Computed values

Formula & Case & Functional & Remark & Result \\
\hline
(2×2)-O/Ru(0001) with 1/4 ML of O at hcp sites & reaction [C6H6N]* + MoCl5 → Cl* + [C6H6N]MoCl4* at a full inhibitor layer of aniline (bound by aniline → C6H6N* + ½ H2; 4.0 per nm²), 1.76 nm² periodic slab, gas held at 10 Pa & transition-state theory on optB88-vdW//r2SCAN+rVV10 & not checked against measurements; an unconfirmed saddle; each molecule is taken to wait as the bound ion; the adsorbed precursor is ionized, so this holds only at about one per cell; with estimated vibrations & log k (base 10, k in s⁻¹) for the surface reaction from the adsorbed state at 400 °C -5.2 \\
amorphous SiO2 with 4.1 OH per nm² & MoO2Cl2 adsorbed on a full inhibitor layer of benzoic acid (bound by PhCOOH + OH* → C7H5O2* + H2O; 3.4 per nm²), less one molecule per cell,, 1.45 nm² cell, gas at 10 Pa & transition-state theory on r2SCAN+rVV10 & not checked against measurements; one patch of a glass that a learned potential made; the slab has a lower form; with estimated vibrations & log10 of the equilibrium fractional coverage by the intact molecule at 400 °C, ignoring reactions -7.2 \\
bare a-HfO$_2$ & reaction [C6H5N]H* + Hf(NMe2)4 → [C6H5N]Hf(NMe2)3* + HNMe2 (Hf(NMe2)4 = tetrakis(dimethylamido)hafnium) at a full inhibitor layer of aniline (bound by aniline → C6H6N* + H*; 1.7 per nm²), less one molecule per cell,, 1.19 nm² periodic slab, gas held at 10 Pa & transition-state theory on ωB97M-V//r2SCAN+rVV10 & not checked against measurements; one patch of a glass that a learned potential made; the reference layer relaxed to a lower form; with estimated vibrations & log10 of the net rate per site in s⁻¹ at 150 °C, ignoring competing reactions -3.5; log10 of the net rate per site in s⁻¹ at 250 °C, ignoring competing reactions -0.3; log10 of the net rate per site in s⁻¹ at 350 °C, ignoring competing reactions 1.8 \\
bare TiN(100) & MoCl5 adsorbed on a full inhibitor layer of phenylphosphonic acid (bound by PhPO3H2 → PC6H6O3* + ½ H2; 4.5 per nm²), less one molecule per cell,, 1.78 nm² cell & transition-state theory on rev-vdW-DF2//r2SCAN+rVV10 & not checked against measurements; each molecule is taken to wait as the bound ion; the adsorbed precursor is ionized, so this holds only at about one per cell; with estimated vibrations & k$_B$ T² d ln k$_{des}$/dT for molecular desorption at 400 °C 1.51 eV; log10[k$_{des}$,mol (s⁻¹)] at 250 °C 2.3; log10[k$_{des}$,mol (s⁻¹)] at 400 °C 5.5; log10[k$_{des}$,mol (s⁻¹)] at 550 °C 7.6 \\
pristine W(110) & reaction CH3S* + H2O → MeSH + OH* at a full inhibitor layer of methanethiol (bound by MeSH → CH3S* + ½ H2; 8.1 per nm²), 1.48 nm² periodic slab, gas held at 10 Pa & transition-state theory on optB88-vdW//r2SCAN+rVV10 & r2SCAN+rVV10 missed its lab check on layers' densities and losses; a higher saddle may lie on the way; other bonds change too & activation energy for reaction out of the adsorbed state from the Arrhenius equation at 250 °C 1.42 eV; log k (base 10, k in s⁻¹) for the surface reaction from the adsorbed state at 250 °C -2.6; decadic logarithm of the reverse reaction rate constant, k in s⁻¹, at 250 °C 12.4; log10 γ (γ = reaction probability per collision) at 250 °C -16.0 \\
pristine Cu(111) & reaction AlHMe2 → AlMe2* + H* (AlHMe2 = hydridodimethylaluminium) at a full inhibitor layer of aniline (bound by aniline → C6H6N* + ½ H2; 5.4 per nm²), 1.48 nm² periodic slab, gas held at 10 Pa & transition-state theory on optB88-vdW//r2SCAN+rVV10 & not checked against measurements; a lower path may exist; an inhibitor lifts off the surface, over an unknown barrier; assumes that the H is carried off; from a constrained structure, not a true saddle; includes a rearrangement of the surface; other bonds change too; the inhibitors move aside, over an unknown barrier; the top may be a constrained point on the way into the layer; with estimated vibrations & log10 of the net rate per site in s⁻¹ at 150 °C, ignoring competing reactions -0.6; log10 of the net rate per site in s⁻¹ at 250 °C, ignoring competing reactions -0.3; log10 of the net rate per site in s⁻¹ at 350 °C, ignoring competing reactions 0.0 \\
amorphous WO3 with 4.1 OH per nm² (a model of tungsten's native oxide) & reaction C6H11* + H2 → C6H12 + H* at a full inhibitor layer of 3-hexyne (bound by hexyne + H* → C6H11*; 2.7 per nm²), 1.46 nm² cell, gas at 10 Pa & transition-state theory on r2SCAN+rVV10 & this method missed its lab check on layers' densities and losses; an approximate top, which may be no true saddle; one patch of a glass that a learned potential made; with estimated vibrations & log10 of the forward prefactor in s⁻¹ at 250 °C, with the adsorbed state as the initial state 12.1; log k (base 10, k in s⁻¹) for the surface reaction from the adsorbed state at 250 °C -13.8 \\
pristine Mo(110) & reaction MoCl5 → MoCl4* + Cl* at a full inhibitor layer of 1,3-diisopropylimidazol-2-ylidene (bound by IiPr → C9H15N2* + ½ H2; 2.0 per nm²), 1.54 nm² periodic slab, gas held at 10 Pa & transition-state theory on r2SCAN+rVV10 & not checked against measurements; each molecule is taken to wait as the bound ion; from a constrained structure, not a true saddle; the reference layer relaxed to a lower form; with estimated vibrations & decadic logarithm of the reverse reaction rate constant, k in s⁻¹, at 400 °C 10.9 \\